Computed values

compound  space group  theory  calculated E_g [eV]
Zr2HfSe4S2  P-3m1  HSE06  1.06